Relaxed structures from a DFT study of the aqueous equilibrium [Zr(C2H4NO2)2(OH)2(H2O)2] ⇌ [Zr(C2H4NO2)2(OH)3]⁻ + H2O + H⁺; ligand, in any protonation state: glycinate

They can include metastable forms and fragments. Learned potentials proposed many of the starting structures.

A dissolved species (4 C, 11 H, 2 N, 7 O and 1 Zr atoms, charge -1, singlet), relaxed in B3LYP-D4 in a continuum of water:
25
pbc="F F F"
Zr 0.254 -0.208 0.528
N 1.863 -1.617 -0.579
C 1.509 -1.961 -1.961
C 0.617 -0.881 -2.565
O 0.084 -0.069 -1.728
O 0.427 -0.849 -3.793
H 2.743 -1.096 -0.557
H 2.021 -2.457 -0.021
H 0.925 -2.895 -1.964
H 2.388 -2.119 -2.604
N -1.543 1.317 0.019
C -1.853 2.239 1.117
C -1.489 1.602 2.454
O -0.693 0.593 2.388
O -1.927 2.077 3.512
H -1.326 1.827 -0.838
H -2.357 0.736 -0.196
H -1.232 3.143 1.017
H -2.905 2.559 1.13
O 1.368 -1.091 2.031
O -1.143 -1.692 0.308
O 1.449 1.442 0.28
H 1.454 2.049 -0.471
H 1.115 -0.808 2.921
H -1.75 -1.842 -0.429

A dissolved species (4 C, 13 H, 2 N, 8 O and 1 Zr atoms, charge -1, singlet), relaxed in B3LYP-D4 in a continuum of water:
28
pbc="F F F"
Zr 0.427 0.323 -0.189
N -0.744 0.638 1.915
C 0.021 0.288 3.114
C 1.132 -0.698 2.768
O 1.41 -0.81 1.524
O 1.724 -1.306 3.679
H -1.567 0.039 1.827
H -1.087 1.598 1.961
H 0.511 1.19 3.513
H -0.604 -0.126 3.92
N -0.392 -0.553 -2.326
C -1.62 -1.337 -2.169
C -1.656 -1.992 -0.793
O -0.846 -1.508 0.079
O -2.454 -2.916 -0.565
H 0.371 -1.147 -2.656
H -0.519 0.176 -3.029
H -2.491 -0.665 -2.224
H -1.747 -2.105 -2.947
O 2.043 -0.692 -1.081
O 1.554 1.912 0.571
O -1.25 1.513 -0.58
O 1.204 1.765 -2.023
H 2.658 -1.031 -0.416
H 1.786 1.96 1.508
H -1.435 1.757 -1.496
H 1.951 1.269 -2.401
H 1.623 2.459 -1.485

A dissolved species (4 C, 13 H, 2 N, 8 O and 1 Zr atoms, charge -1, singlet), relaxed in B3LYP-D4 in a continuum of water:
28
pbc="F F F"
Zr 0.253 1.146 0.377
N 1.169 -1.089 0.773
C 1.866 -1.245 2.052
C 1.3 -0.273 3.082
O 0.619 0.703 2.61
O 1.539 -0.445 4.291
H 1.768 -1.357 -0.008
H 0.355 -1.707 0.733
H 1.827 -2.271 2.447
H 2.928 -0.984 1.92
N -1.975 -1.34 -1.609
C -1.589 -0.529 -2.787
C -0.144 -0.032 -2.71
O 0.417 -0.046 -1.566
O 0.383 0.358 -3.765
H -1.414 -2.198 -1.549
H -2.957 -1.628 -1.677
H -2.25 0.35 -2.828
H -1.737 -1.116 -3.702
O 2.253 1.647 0.313
O -0.555 2.744 1.45
O -0.277 2.474 -1.147
O -1.54 -0.001 0.605
H -0.577 3.323 -0.794
H 2.97 1.224 0.802
H -0.483 2.605 2.405
H -2.305 0.475 0.957
H -1.843 -0.789 -0.676

A dissolved species (4 C, 11 H, 2 N, 7 O and 1 Zr atoms, charge -1, singlet), relaxed in B3LYP-D4 in a continuum of water:
25
pbc="F F F"
Zr -0.536 -0.231 0.006
N 0.851 0.83 1.669
C 0.125 1.782 2.516
C -1.345 1.39 2.604
O -1.756 0.574 1.698
O -2.07 1.874 3.486
H 1.232 0.068 2.235
H 1.651 1.276 1.217
H 0.549 1.872 3.527
H 0.161 2.78 2.051
N -0.367 -1.323 -2.131
C 0.923 -1.133 -2.803
C 2.017 -0.859 -1.776
O 1.607 -0.523 -0.607
O 3.212 -0.937 -2.104
H -0.528 -2.315 -1.942
H -1.141 -1.023 -2.728
H 1.21 -1.987 -3.434
H 0.868 -0.245 -3.453
O -0.121 -1.988 1.036
O -2.467 -0.709 -0.549
O -0.417 1.578 -0.956
H -0.87 -2.441 1.45
H -3.134 -0.456 0.105
H 0.346 2.147 -1.122

A dissolved species (4 C, 11 H, 2 N, 7 O and 1 Zr atoms, charge -1, singlet), relaxed in B3LYP-D4 in a continuum of water:
25
pbc="F F F"
Zr 0.108 0.053 0.541
N 2.266 -1.014 0.497
C 2.862 -1.106 -0.841
C 1.773 -1.098 -1.908
O 0.611 -0.722 -1.513
O 2.047 -1.416 -3.077
H 2.892 -0.537 1.147
H 2.119 -1.949 0.886
H 3.491 -0.22 -1.02
H 3.499 -1.994 -0.967
N -1.736 0.582 -0.917
C -2.975 0.91 -0.202
C -2.652 1.467 1.18
O -1.459 1.237 1.605
O -3.521 2.067 1.83
H -1.422 1.384 -1.469
H -1.886 -0.178 -1.582
H -3.615 1.618 -0.75
H -3.558 -0.011 -0.044
O -0.857 -1.747 0.778
O 0.98 1.77 -0.235
O 0.836 0.16 2.469
H -1.256 -2.321 0.112
H 1.221 2.468 0.391
H 0.233 0.596 3.088

A dissolved species (4 C, 13 H, 2 N, 8 O and 1 Zr atoms, charge -1, singlet), relaxed in B3LYP-D4 in a continuum of water:
28
pbc="F F F"
Zr -0.614 -0.162 -0.97
N 2.334 -2.448 0.536
C 2.458 -1.297 1.458
C 1.099 -0.672 1.78
O 0.107 -1.042 1.071
O 1.058 0.17 2.695
H 3.259 -2.773 0.232
H 1.87 -3.242 0.992
H 3.076 -0.531 0.967
H 2.963 -1.608 2.382
N -1.399 1.259 0.858
C -1.791 2.606 0.441
C -2.273 2.585 -1.004
O -1.949 1.545 -1.682
O -2.913 3.548 -1.463
H -2.195 0.768 1.269
H -0.678 1.284 1.582
H -2.564 3.055 1.084
H -0.911 3.268 0.474
O -0.803 -0.379 -3.032
O -2.284 -1.286 -0.508
O 0.794 -1.697 -1.425
O 0.923 1.241 -0.766
H 1.742 1.016 -1.229
H -2.629 -1.462 0.377
H -1.412 0.272 -3.409
H 0.989 -1.837 -2.362
H 1.741 -2.18 -0.346

A dissolved species (4 C, 11 H, 2 N, 7 O and 1 Zr atoms, charge -1, singlet), relaxed in B3LYP-D4 in a continuum of water:
25
pbc="F F F"
Zr -0.083 -0.466 0.111
N -1.399 -1.053 -1.815
C -1.95 0.103 -2.532
C -1.075 1.329 -2.299
O -0.249 1.239 -1.317
O -1.205 2.335 -3.012
H -0.774 -1.586 -2.425
H -2.138 -1.7 -1.535
H -2.064 -0.074 -3.612
H -2.946 0.34 -2.127
N 1.103 1.405 1.058
C 2.071 1.027 2.093
C 1.648 -0.278 2.758
O 0.773 -0.968 2.115
O 2.163 -0.629 3.83
H 0.384 2.019 1.45
H 1.552 1.937 0.311
H 3.05 0.841 1.624
H 2.212 1.806 2.857
O -1.783 0.349 0.977
O -0.603 -2.449 0.354
O 1.709 -0.849 -0.861
H -2.325 -0.14 1.611
H -0.246 -2.845 1.162
H 2.174 -1.692 -0.779

A dissolved species (4 C, 11 H, 2 N, 7 O and 1 Zr atoms, charge -1, singlet), relaxed in B3LYP-D4 in a continuum of water:
25
pbc="F F F"
Zr 0.376 -0.049 0.355
N 1.88 1.591 -0.562
C 1.362 2.283 -1.748
C -0.163 2.263 -1.742
O -0.699 1.409 -0.943
O -0.802 3.013 -2.494
H 2.047 2.258 0.195
H 2.782 1.153 -0.755
H 1.721 3.32 -1.833
H 1.684 1.745 -2.653
N -1.941 -0.709 0.279
C -2.167 -2.113 0.64
C -1.054 -2.608 1.557
O 0.008 -1.882 1.582
O -1.193 -3.662 2.195
H -2.425 -0.09 0.934
H -2.324 -0.501 -0.644
H -2.128 -2.732 -0.27
H -3.145 -2.283 1.115
O 0.571 -1.181 -1.37
O 2.235 -0.454 1.156
O -0.218 1.204 1.902
H 1.14 -1.961 -1.423
H 2.238 -1.209 1.761
H 0.215 1.197 2.766

A dissolved species with 12 outer waters (4 C, 35 H, 2 N, 19 O and 1 Zr atoms, charge -1, singlet), relaxed in B3LYP-D4 in a continuum of water:
61
pbc="F F F"
Zr 0.506 0.621 0.32
N 1.557 -1.044 -1.023
C 0.992 -1.175 -2.37
C 0.343 0.127 -2.806
O 0.199 1.016 -1.892
O -0.038 0.271 -3.982
H 2.553 -0.792 -1.089
H 1.522 -1.941 -0.537
H 0.202 -1.942 -2.368
H 1.741 -1.475 -3.119
N -1.044 2.443 0.116
C -1.86 2.637 1.32
C -1.103 2.166 2.554
O -0.086 1.401 2.322
O -1.477 2.49 3.687
H -0.504 3.286 -0.087
H -1.639 2.276 -0.697
H -2.178 3.68 1.459
H -2.768 2.019 1.247
O 1.516 -0.643 1.666
O -1.245 -0.441 0.118
O 1.963 2.039 0.076
H 1.955 2.702 -0.635
H 1.386 -0.371 2.587
H -1.957 -0.124 -0.487
O 4.18 -0.736 1.483
H 3.184 -0.776 1.567
H 4.53 -1.459 2.022
O 1.033 -3.305 1.729
H 1.243 -2.331 1.713
H 1.848 -3.742 1.441
O 2.159 1.982 3.974
H 2.851 2.03 3.275
H 1.343 1.77 3.477
O -3.04 -0.784 2.102
H -2.784 -1.546 2.642
H -2.294 -0.664 1.454
O -3.533 -4.016 -0.535
H -3.786 -4.64 0.161
H -2.591 -3.771 -0.334
O -3.355 0.511 -1.355
H -3.941 -0.234 -1.093
H -3.234 0.471 -2.33
O -2.789 0.635 -4.084
H -3.016 1.527 -4.389
H -1.804 0.604 -4.102
O -1.012 -3.118 -0.17
H -0.317 -3.329 0.493
H -1.11 -2.131 -0.098
O 1.108 3.602 -2.302
H 0.704 2.706 -2.312
H 1.686 3.623 -3.079
O -4.735 -1.539 -0.032
H -4.237 -1.283 0.778
H -4.368 -2.426 -0.254
O 4.003 2.059 1.852
H 3.286 2.116 1.166
H 4.26 1.114 1.822
O 4.524 -0.397 -1.211
H 4.951 -1.169 -1.611
H 4.517 -0.583 -0.242

A dissolved species with 12 outer waters (4 C, 35 H, 2 N, 19 O and 1 Zr atoms, charge -1, singlet), relaxed in B3LYP-D4 in a continuum of water:
61
pbc="F F F"
Zr 0.361 0.029 0.799
N 1.704 -1.616 -0.324
C 1.857 -1.414 -1.77
C 0.765 -0.5 -2.292
O 0.072 0.121 -1.434
O 0.604 -0.364 -3.534
H 2.619 -1.666 0.128
H 1.244 -2.51 -0.136
H 1.853 -2.357 -2.336
H 2.815 -0.912 -1.976
N -1.11 1.863 0.324
C -1.345 2.746 1.47
C -1.063 2.016 2.774
O -0.375 0.936 2.677
O -1.461 2.485 3.855
H -0.698 2.389 -0.451
H -1.998 1.48 -0.009
H -0.647 3.597 1.431
H -2.365 3.157 1.491
O 1.347 -1.054 2.307
O -1.332 -1.146 0.617
O 1.79 1.439 0.42
H 1.645 2.133 -0.254
H 1.086 -0.764 3.194
H -1.906 -1.106 -0.18
O -2.148 0.006 -3.946
H -1.171 -0.069 -3.851
H -2.31 0.955 -4.055
O 0.927 3.351 -1.472
H 1.32 4.233 -1.533
H 0.831 3.04 -2.405
O -3.317 -0.447 2.299
H -3.86 -1.234 2.453
H -2.546 -0.766 1.751
O 0.598 2.395 -4.04
H -0.281 2.649 -4.361
H 0.549 1.419 -3.927
O -0.867 -3.86 0.74
H -1.047 -2.888 0.703
H -0.063 -3.924 1.3
O 4.042 -1.317 2.368
H 3.051 -1.232 2.369
H 4.209 -2.253 2.182
O 1.428 -3.759 2.378
H 1.42 -2.764 2.367
H 2.233 -4.002 1.898
O 4.363 0.493 0.229
H 4.356 -0.178 0.945
H 3.445 0.863 0.26
O -0.727 1.022 6.073
H -0.995 1.55 5.281
H -1.098 1.503 6.827
O -3.169 -0.916 -1.493
H -2.817 -0.544 -2.333
H -3.605 -0.167 -1.028
O -4.208 1.059 0.189
H -5.164 1.213 0.203
H -4.008 0.55 1.015
O 2.083 -1.815 -5.345
H 1.548 -1.303 -4.692
H 1.532 -1.846 -6.141
